Computed values

Within RPBE//rev-vdW-DF2, the reaction IrCl(CO)3* → IrCl(CO)2* + CO* on Ir(111) precovered with 11.6 Al per nm² (1.03 nm² cell) (remark: the surface itself rearranges; an adsorbed state may be short-lived; it may split as it lands; the search may have missed a lower arrangement of the layer; the path may rise further; only an estimate, as no saddle converged; further bonds break past the saddle) is found to have an activation barrier from the adsorbed reactant of 1.58 eV.